Calculated properties

r2SCAN run on Ti3SiC(011) surface (space group Cmcm, no. 63) finished: work function φ = 3.8 eV
r2SCAN run on CuPt2Sr3(201) surface (space group Pnma, no. 62) finished: work function φ = 2.9 eV